When a (110)-oriented CrB-type ThCo surface (outermost layer Th, subsurface Co) is calculated with DFT (r2SCAN), the outer atoms move out from slab middle (Th) is -0.07 Å.

When a (001)-oriented wolframite-type magnesium molybdate surface (outermost layer O, subsurface O) is calculated with DFT (r2SCAN), the outer atoms move out from slab middle (O) is -0.22 Å.

We ran DFT (r2SCAN) on a (110)-oriented cubic potassium hexafluorosilicate surface (outermost layer 2 F, subsurface K2SiF2) and found that its outer atoms move out from slab middle (F) is -0.12 Å.

We ran DFT (r2SCAN) on a (100)-oriented Fe2B7 surface (Pbam, orthorhombic) (outermost layer FeB3, subsurface 2 B) and found that its outer atoms move out from slab middle (Fe) is -0.14 Å.

When a (10-10)-oriented Hf3ZrN4 surface (P6_3/mmc, hexagonal) (outermost layer Zr (out of Hf2ZrN2), subsurface 2 N (out of Hf2N4), 2 Hf (out of Hf2ZrN2), ZrN2 (out of Hf2ZrN2), Hf2N2 (out of Hf2N4), Hf2N2 (out of Hf2ZrN2) and Hf2ZrN2) is calculated with DFT (r2SCAN), the outer atoms move out from slab middle (Zr) is -0.34 Å.

When a (101)-oriented LaPd2Ge2 surface (I4/mmm, tetragonal) (outermost layer half a layer of La, subsurface Pd) is calculated with DFT (r2SCAN), the outer atoms move out from slab middle (La) is -0.34 Å.

We ran DFT (r2SCAN) on a (100)-oriented RhIn2 surface (P4/mmm, tetragonal) (outermost layer half a layer of In, subsurface RhIn) and found that its outer atoms move out from slab middle (In) is -0.09 Å.

We ran r2SCAN+U on a (110)-oriented CaNiCoF6 surface (P4_2nm, tetragonal) (outermost layer 2 F, subsurface F) and found that its outer atoms move out from slab middle (F) is -0.09 Å.